Simulation summary

Q: What does DLPNO-CCSD(T)/CBS//B3LYP-D4 plus ωB97M-V/SMD solvation give for H₃O⁺-assisted hydrolysis of Si(OH)₂F–OSi(OH)₃ (a cluster mimicking SiO₂) at the Si–O bond in water (no further explicit waters, etchant at 1 mol/L, associative path) (remark: this method missed its lab check; the change with temperature is unreliable; with so few waters the barrier may be far off)?
A: The lg(k/s⁻¹) per bond from Eyring theory at 80 °C and c(etchant) = 1 mol/L is -1.9 and the lg(k/s⁻¹) per bond from Eyring theory at 160 °C and c(etchant) = 1 mol/L is -0.4.

Task: estimate the transition-state theory on r2SCAN+rVV10 result for an isolated Ta adatom on clean β-Si₃N₄(0001) (remark: this method missed its lab check on barriers; the surface is metastable, as it has a lower form).
Answer: surface-diffusion hop rate per path, lowest-barrier direction, 25 °C 7.1e-42 s⁻¹, surface-diffusion hop rate per path, lowest-barrier direction, 100 °C 4.6e-31 s⁻¹, surface-diffusion hop rate per path, lowest-barrier direction, 250 °C 9.5e-19 s⁻¹ and surface-diffusion hop rate per path, lowest-barrier direction, 400 °C 6.4e-12 s⁻¹

Task: estimate the ωB97M-V//ωB97X-D3(BJ) result for the reaction of Al(CH₃)₃ with CH₃SH to form Al(CH₃S)(CH₃)₂ and CH₄ in the gas phase (remark: this method missed its lab check on activation energies).
Answer: singlet TS enthalpy relative to isolated reactants (T = 298 K) 17.6 kJ/mol

Q: What does r2SCAN on r2SCAN+rVV10 geometries give for a freestanding (010)-oriented ZrO₂ thin film 6 cation layers thick, cut from the ferroelectric orthorhombic Pca2_1 phase (polar axis c, 2×1 cell, bare, doped with 1 Ti for Zr per 54 Å² cell, dopants in the outermost cation layer) (remark: the same calculation in r2SCAN+rVV10 missed its lab check)?
A: The energy of Ti segregation from the film's central layers (negative if exothermic) is -0.492 eV per Ti.